Computed values

DFT (PBE) predicts that BiSbO4 (bismuth antimonate) [P-4m2] (under 12 GPa pressure) has a density of states within about 0.2 eV of the Fermi level of 0.159 states/eV per atom.